Computed values

According to PBEsol, the band of the Hf-O stretch of O bonded to Hf and Ti (mixed with the Hf-O stretch of OH bonded to Hf; one mode per cell) at the reacting site after the step Hf-O-H* + Ti(OMe)4 → Hf-O-Ti(OMe)3* + MeOH (earlier: HfCl4 binds at O-H and loses Cl as HCl, then H2O replaces the grafted group's Cl with OH, releasing HCl (three times)) on α-cristobalite SiO2(101) surface with 4.9 single silanol groups per nm² (1.6 nm² surface cell) (remark: not checked against measurements; the product may have lower forms; less sure, as it couples to atoms that were held) has an IR band intensity per simulation cell (electric field along the surface normal) of 33 km/mol.
According to PBEsol, the band of the Si-N stretch of NH2 bonded to Si (mixed with the motion of the slab's own bonds; one mode per cell) at the reacting site after the step N-H* + SiMe3(NMe2) → N-SiMe3* + HNMe2 on β-Si3N4(10-10) surface terminated with 4.5 NH2 and 4.5 NH per nm² (1.3 nm² surface cell) (remark: not checked against measurements; the product may have lower forms; rough, from few k-points) has a sum of the two in-plane components of the infrared intensity per cell of 74 km/mol.
According to rev-vdW-DF2, the band of the N-C stretch of CH2 bonded to C and N (mixed with the C-C stretch of CH3 bonded to C; the lower in wavenumber of 2 such; one mode per cell) at the reacting site after the step Si-H* + Hf(NEtMe)4 → Si-Hf(NEtMe)3* + HNEtMe on Si(100)-(2×1):H with one H bonded to each Si of every dimer (1.2 nm² surface cell) (remark: not checked against measurements; the product may have lower forms) has an IR band intensity per simulation cell (electric field along the surface normal) of 0.0 km/mol.
At the PBEsol level, the band of the bend of CH bonded to two C and Ru (the 7th highest in wavenumber of 7 such; 6 modes per cell) at the reacting site after the step RuCp2 → Ru(C5H5)* + C5H5* on bare ruthenium (0001) substrate (1.0 nm² surface cell) (remark: not checked against measurements; the product may have lower forms) shows an IR band intensity per simulation cell (electric field along the surface normal) of 41 km/mol.
According to rev-vdW-DF2, the band of the antisymmetric Mo-O stretch of O bonded to Mo (one mode per cell) at the reacting site after the step O-H* + MoO2Cl2 → O-MoO2Cl* + HCl on amorphous InGaZnO4 with a surface OH density of 6.9 nm⁻² (1.2 nm² surface cell) (remark: not checked against measurements; one small patch, and a learned potential made the glass; the product may have lower forms) has an IR band intensity per simulation cell (electric field along the surface normal) of 25 km/mol.